Computed values

- In5Al3P8 (R3m): AM05 (remark: doubtful: it includes the strain energy of another functional's geometry) ΔHf -0.30 eV atom⁻¹
- half-Heusler HfPdSn, +2.4% biaxial strain parallel to (111): DFT-r2SCAN strain energy 18.56 meV/atom, direction-averaged in-plane stress σip (positive for tension) 5.728 GPa
- Pt₄Rh₆LiAu (I4/mmm): DFT-r2SCAN lowest optical-branch frequency at the BZ center (negative for an imaginary mode) 65.19 cm^-1
- HfV₂Si₆ (C222): HISS density of electronic states g(E) within roughly 0.2 eV on either side of the Fermi level 0.203 states/eV per atom
- Au₈Sn (I4/mmm), lattice parameters set to Pt₈Sn values: DFT-r2SCAN (remark: doubtful) density of electronic states g(E) within roughly 0.2 eV on either side of the Fermi level 0.245 states/eV per atom
- Al₂BPAs₂ (P3m1), external pressure of 9 GPa: revM11 computed band-gap energy 5.51 eV
- CdZn₃W₄O₁₆ (P2): DFT (LDA) electron effective mass 1.41 mₑ
- SnBr2I2 (C2/c): rVV10 bulk modulus B 11 GPa